{"formula": "Li2MnGeO4", "sg": "Pmn21", "xc": "r2SCAN+U", "largest site-resolved magnetic moment [μB]": 4.07, "saturation magnetization [T]": 0.00, "energy of the lowest non-ferromagnetic order relative to the ferromagnetic state [meV per magnetic atom]": -4.1}
{"formula": "BaFe3O6Rb", "sg": "No. 20", "xc": "DFT-r2SCAN", "largest site-resolved magnetic moment [μB]": 3.44, "saturation magnetization [T]": 0.00, "energy of the lowest non-ferromagnetic order relative to the ferromagnetic state [meV per magnetic atom]": -508}
{"formula": "MnTe3Y", "sg": "No. 2", "xc": "r2SCAN+rVV10", "largest site-resolved magnetic moment [μB]": 4.35, "saturation magnetization [T]": 0.00, "energy of the lowest non-ferromagnetic order relative to the ferromagnetic state [meV per magnetic atom]": -29}
{"formula": "BIr2Sc6", "sg": "No. 123", "xc": "DFT-r2SCAN", "remark": "the magnetic order is undecided", "largest site-resolved magnetic moment [μB]": 0.74, "saturation magnetization [T]": 0.12, "spin polarization ratio at the Fermi energy (absolute value) [%]": 39, "energy of the lowest non-ferromagnetic order relative to the ferromagnetic state [meV per magnetic atom]": 0.0}